the reaction WO2Cl2(g) + 5 SiH3CH3(g) → WSi2(s) + SiCl2(g) + 2 SiO(g) + 15/2 H2(g) + 5 CH3(g) was studied in RPBE//rev-vdW-DF2 (remark: this method missed its lab check, putting depositions too far uphill), where its electronic reaction energy ΔE_r equals 12.94 eV, its reaction Gibbs energy at 200 °C with all gaseous species at partial pressures of 1 bar equals 6.26 eV, its reaction Gibbs energy at 300 °C with all gaseous species at partial pressures of 1 bar equals 5.06 eV and its reaction Gibbs energy at 400 °C with all gaseous species at partial pressures of 1 bar equals 3.85 eV. Within rev-vdW-DF2, the reaction Ir(CH2CHCH2)(CO)3(g) → Ir(s) + CH2CCH2(g) + 3 CO(g) + 1/2 H2(g) (remark: this method missed its lab check, putting depositions too far uphill) is found to have an electronic reaction energy ΔE_r of 3.26 eV, a reaction Gibbs energy at 200 °C with all gaseous species at partial pressures of 1 bar of 0.56 eV, a reaction Gibbs energy at 300 °C with all gaseous species at partial pressures of 1 bar of 0.07 eV and a reaction Gibbs energy at 400 °C with all gaseous species at partial pressures of 1 bar of -0.42 eV. the reaction Mo(CH2CHCH2)Cp(CO)2(g) + 16/3 O3(g) → Mo(s) + 8 CO2(g) + 2 CO(g) + 5 H2(g) was studied in rev-vdW-DF2 (remark: this method missed its lab check, putting depositions too far uphill), where its electronic reaction energy ΔE_r equals -36.93 eV, its reaction Gibbs energy at 200 °C with all gaseous species at partial pressures of 1 bar equals -42.99 eV, its reaction Gibbs energy at 300 °C with all gaseous species at partial pressures of 1 bar equals -44.10 eV and its reaction Gibbs energy at 400 °C with all gaseous species at partial pressures of 1 bar equals -45.21 eV. Within rev-vdW-DF2, the reaction Ru(CH2CHCHCH2)(CO)3(g) + 11 O3(g) → Ru(s) + 4 CO2(g) + 3 CO(g) + 11 O2(g) + 3 H2O(g) (remark: this method missed its lab check, putting depositions too far uphill) is found to have an electronic reaction energy ΔE_r of -35.18 eV, a reaction Gibbs energy at 200 °C with all gaseous species at partial pressures of 1 bar of -41.30 eV, a reaction Gibbs energy at 300 °C with all gaseous species at partial pressures of 1 bar of -42.58 eV and a reaction Gibbs energy at 400 °C with all gaseous species at partial pressures of 1 bar of -43.83 eV. the reaction Mo(C6H6)2(g) + 2 SiH4(g) → MoSi2(s) + 2 C6H6(g) + 4 H2(g) was studied in RPBE//rev-vdW-DF2 (remark: this method missed its lab check, putting depositions too far uphill), where its electronic reaction energy ΔE_r equals -3.25 eV, its reaction Gibbs energy at 200 °C with all gaseous species at partial pressures of 1 bar equals -5.01 eV, its reaction Gibbs energy at 300 °C with all gaseous species at partial pressures of 1 bar equals -5.36 eV and its reaction Gibbs energy at 400 °C with all gaseous species at partial pressures of 1 bar equals -5.71 eV. the reaction 4/9 CoAl(s) + AlH(CH3)2(g) → 2/9 Co2Al5(s) + 1/12 Al4C3(s) + 7/4 CH4(g) was studied in RPBE//rev-vdW-DF2 (remark: this method missed its lab check, putting depositions too far uphill), where its electronic reaction energy ΔE_r equals -1.72 eV, its reaction Gibbs energy at 200 °C with all gaseous species at partial pressures of 1 bar equals -1.72 eV, its reaction Gibbs energy at 300 °C with all gaseous species at partial pressures of 1 bar equals -1.74 eV and its reaction Gibbs energy at 400 °C with all gaseous species at partial pressures of 1 bar equals -1.76 eV. Within r²SCAN+rVV10//rev-vdW-DF2, the reaction RhCl(PF3)2(g) + 2 N2O(g) → Rh(s) + 2 POF3(g) + 1/2 Cl2(g) + 2 N2(g) (remark: this method missed its lab check, putting depositions too far uphill) is found to have an electronic reaction energy ΔE_r of -5.76 eV, a reaction Gibbs energy at 200 °C with all gaseous species at partial pressures of 1 bar of -6.71 eV, a reaction Gibbs energy at 300 °C with all gaseous species at partial pressures of 1 bar of -6.89 eV and a reaction Gibbs energy at 400 °C with all gaseous species at partial pressures of 1 bar of -7.06 eV. Within RPBE//rev-vdW-DF2, the reaction Sc(Me-amd)3(g) + 3 AlH3(N(CH3)3)(g) → Al3Sc(s) + 3 N(CH3)3(g) + 3 CH3CHNCH3(g) + 3 HCN(g) + 6 H2(g) (Me-amd: N,N'-dimethylacetamidinate) (remark: this method missed its lab check, putting depositions too far uphill) is found to have an electronic reaction energy ΔE_r of 5.76 eV, a reaction Gibbs energy at 200 °C with all gaseous species at partial pressures of 1 bar of -2.21 eV, a reaction Gibbs energy at 300 °C with all gaseous species at partial pressures of 1 bar of -3.68 eV and a reaction Gibbs energy at 400 °C with all gaseous species at partial pressures of 1 bar of -5.15 eV.